First-principles data

CaCu₂Zn₉ (P6/mmm), substitutional In on the Zn site (8-fold site), 1/27 substitution
functional: HSE
D(E) averaged from about 0.4 eV below to about 0.4 eV above EF: 0.206 states/eV per atom

BaAg₂Al₂ (I4/mmm)
functional: MACE-MPA-0 (machine-learned potential)
remark: without LO-TO splitting
ω_max(Γ): 228 1/cm

(010) PtGeTe surface (Pca2₁), d_slab = 18.9 Å
functional: r²SCAN+rVV10
remark: doubtful: the gap is so narrow that the bands may be crossed or inverted
calculated min. direct gap: 0.511 eV

Al₆P₂AsSb₃ (P3m1), neutral P-on-As antisite, calculated in a cell of 48 atoms
functional: vdW-DF-cx
calculated widest gap in the density of states around EF: 0.280 eV
calculated HOMO-LUMO energy gap ΔEHL: 0.280 eV